Calculated properties

| Compound | Space group | Method | Formation energy [eV per atom] |
|---|---|---|---|
| hexagonal LiCo6Ge6 | P6/mmm | r2SCAN meta-GGA | -0.11 |
| orthorhombic Li4Ce3Sn4 | Immm | r2SCAN meta-GGA | -0.70 |